Simulation summary

formula  symmetry  system  method  remark  result
sapphire (aluminum(III) oxide)  -  substitutional C impurity at the O site, charge -1, spin 1/2, about C2 symmetry, nucleus: O with 4 Al at 1.86 to 1.94 Å, 2.9 Å from the atom with the most spin, mean of 2 alike  PBEsol on HSE06 geometries  -  a_iso(¹⁷O) -9.42 MHz; anisotropic ¹⁷O hyperfine coupling constant b (A∥ = a + 2b) -2.83 MHz; ¹⁷O quadrupole coupling constant 2.08 MHz; spin-up minus spin-down electron count in the atom's Voronoi cell 0.018 electrons
quartz (silicon(IV) oxide)  No. 154  substitutional B impurity at the Si site complexed with a substitutional Mg impurity at the Si site, charge 0, spin 1/2, about C1 symmetry, nucleus: O with 1 O at 1.33 Å and 1 Mg at 2.12 Å, part of the defect and with the most spin  r²SCAN on HSE06 geometries  in a test radical the isotropic part was over 25% off the all-electron value  a_iso(¹⁷O) -84.7 MHz; anisotropic ¹⁷O hyperfine coupling constant b (A∥ = a + 2b) -110 MHz
m-hafnium(IV) oxide  -  substitutional W impurity at the Hf site, charge 0, spin 1, about C1 symmetry, nucleus: O with 1 W at 2.02 Å and 2 Hf at 2.06 to 2.15 Å, 2.02 Å from the atom with the most spin  DD-PBE0 on HSE06 geometries  -  a_iso(¹⁷O) -0.51 MHz; anisotropic ¹⁷O hyperfine coupling constant b (A∥ = a + 2b) -2.27 MHz; ¹⁷O quadrupole coupling constant -2.31 MHz; spin-up minus spin-down electron count in the atom's Voronoi cell 0.058 electrons